Computed values

formula & space group & system & functional & remark & result \\
\hline
GaInZnO$_{4}$ & R3m & interstitial As (As$_\text{i}$) & r2SCAN with HSE06 band edges & a lower state may be missing; an unsure finite-size correction; the host's gap may be too narrow & charge-state transition level (+1/+3) referenced to the VBM 2.38 eV; charge-state transition level (+1/+3) under the CBM 0.65 eV \\
gas-phase reaction Ge(nPr)4 → GeH(nPr)3 + propene & - & - & transition-state theory on r2SCAN-D4//PBE0-D3(BJ) & not checked against measurements & log10 of the high-pressure-limit unimolecular rate constant k∞ in s⁻¹ at 200 °C -24.2; log10 of the high-pressure-limit unimolecular rate constant k∞ in s⁻¹ at 300 °C -17.5; log10 of the high-pressure-limit unimolecular rate constant k∞ in s⁻¹ at 400 °C -12.8 \\
one W atom on free-standing graphene with a single C vacancy whose 3 rim atoms are replaced by N & - & - & RPBE on r2SCAN+rVV10 geometries & the same calculation in r2SCAN+rVV10 missed its lab check; a lower state that displaces an atom of the sheet isn't counted & E$_{bind}$ at the most favourable binding site, free-atom reference, positive when bound 5.33 eV; energy change from an adatom on the pristine sheet to the most stable site -5.27 eV \\
m-ZrO$_{2}$(001) surface hydroxylated with 7.5 bridge-bonded OH per nm² & - & reaction O-HfCl3* + H2O → O-HfCl2(OH)* + HCl (co-reactant's ligand exchange; following O-H* + HfCl4 → O-HfCl3* + HCl; the grafted Hf is bonded to two O and one OH of the surface), 1.07 nm² surface cell & r2SCAN+rVV10 & this method missed its lab check on barriers; a higher saddle may lie on the way; a lower path may exist; other bonds change too; the barrier may be largely the molecule's release from another site & forward reaction barrier from the adsorbed state 0.97 eV; energy of the transition state above the separated reactants -0.30 eV; reverse reaction barrier measured from an intermediate 0.81 eV; ΔE‡_overall, largest rise from any state to a subsequent one, desorption step included 1.24 eV \\
β-Si$_{3}$N$_{4}$(0001) with NH$_{2}$ and NH coverages of 6.0 and 6.0 nm⁻² & - & band of the N-H stretch of hydrogen-bonded NH bonded to two Si (one mode per cell) at the reacting site after the step N-H* + SiH3(NiPr2) → N-SiH3* + HNiPr2, cell area 1.5 nm² & r2SCAN+rVV10 & the product may have lower forms & mean bond length ⟨r⟩ of the stretching bonds 1.019 Å; interatomic force constant along the bond axis, from the Cartesian Hessian 38.4 eV/Å²; H···N hydrogen-bond length 2.03 Å \\
nitrogen vacancy near the Si$_{4}$O$_{5}$N$_{2}$/Si(001) interface & - & d = 1.7 Å from interface 1 into a-Si$_{4}$O$_{5}$N$_{2}$, local coordination 3 × Si & HISS & one site in one model; not converged with the cell's size; the same calculation in HSE06 missed its lab check & +1/-1 CTL with respect to the VBM of Si 0.95 eV \\
gaseous MoO2I & - & - & ωB97M-V//ωB97X-D3(BJ) & - & GS spin multiplicity 2 \\
originally pristine wurtzite-type ZnO(10$\bar{1}$0) surface carrying 8.9 H adatoms per nm² & - & reaction H(g) → H(surface), 1.34 nm² surface cell & r2SCAN+rVV10 & not checked against measurements & mean reaction energy between zero coverage and this coverage -2.65 eV \\
the reaction Mo(N(CH3)2)4* → Mo(N(CH3)2)3* + N(CH3)2* on Mo(321) & - & - & rev-vdW-DF2 & this method puts whole depositions too far uphill & reaction energy with each species adsorbed separately -2.25 eV \\
clean Ru(0001) & - & reaction Ta(NMe2)5 → Ta(NMe2)4* + NMe2* (Ta(NMe2)5 = pentakis(dimethylamido)tantalum) at a full inhibitor layer of acetic acid (bound by AcOH → C2H3O2* + ½ H2; 7.6 per nm²), less one molecule per cell,, supercell area 1.57 nm², p$_{gas}$ = 10 Pa & transition-state theory on optB88-vdW//r2SCAN+rVV10 & not checked against measurements; a surface atom is drawn up, over an unknown barrier; from a constrained structure, not a true saddle; the final products' energy is unknown; with estimated vibrations & log10(r$_{net}$ / s⁻¹) per site at 150 °C, competing reactions neglected -77.3; log10(r$_{net}$ / s⁻¹) per site at 250 °C, competing reactions neglected -63.8; log10(r$_{net}$ / s⁻¹) per site at 350 °C, competing reactions neglected -54.6 \\
CH$_{3}$C(CH$_{2}$)$_{2}$NH$_{2}$(ad) → CH$_{3}$C(CH)(CH$_{2}$)NH$_{2}$(ad) + H(ad) on β-Mo$_{2}$N(001) (Mo/N-terminated) & - & - & rev-vdW-DF2 & this method missed its lab check & E$_{a}$ from the adsorbed reactant 0.65 eV \\
monoclinic (P21/c) Hf0.5Zr0.5O2 with Mg on 6.25% of the cation sites and compensating vacancies on 3.12% of the O sites & - & clamped to the polar phase's (001) plane at +2% biaxial strain, in its own lowest orientation, one quasi-random Hf15Zr15Mg2O62 cell & r2SCAN+rVV10 & not checked against measurements & mean strain-clamped static permittivity, electronic plus ionic 17.7; clamped static ε$_{⊥}$ with the long axis and the twofold axis in-plane 19.3; ⟨ε$_{∞}$⟩ 4.58; lowest principal static dielectric constant at constant strain 15.5; ε$_{2}$^S (static, ε$_{1}$^S ≤ ε$_{2}$^S ≤ ε$_{3}$^S, principal values) 18.3; greatest principal value of the static relative permittivity tensor at zero strain change 19.3 \\
reaction Al(dmap)I* → Al(dmap)* + I* on Al-terminated θ-CuAl2(001) & - & dmap: 1-dimethylamino-2-propoxide & harmonic transition-state theory on rev-vdW-DF2 & this method missed its lab check on barriers; a lower minimum than the products' lies just after the saddle & log10 of the reverse rate coefficient in s⁻¹ per surface site at 300 °C, for unit coverages of the reacting species 12.1 \\
gaseous HfO & - & name: hafnium monoxide & binary-encounter-Bethe (BEB) theory on Hartree-Fock orbitals with an ωB97M-V threshold & not checked against measurements; Hartree-Fock's electronic state may differ from DFT's & electron-impact TICS at 70 eV 6.48 Å²; electron-impact TICS at 100 eV 6.15 Å²; electron-impact TICS at 200 eV 4.83 Å²; electron-impact TICS at 500 eV 2.85 Å²; electron-impact TICS at 1000 eV 1.73 Å² \\
wurtzite AlN with La on 16.7% of the cation sites & - & (0001) film at -3% biaxial strain, one quasi-random Al40La8N48 cell, single domain & DFT-LDA & the same calculation in r2SCAN+rVV10 missed its lab check & d33,f (clamped film, out-of-plane) 2.80 pm/V \\
the reaction RhHF5* + H* → RhF5* + H2* on Rh(111) & - & - & RPBE//rev-vdW-DF2 & only an estimate, as no saddle converged & ΔE‡ from the separately adsorbed reactants 0.58 eV \\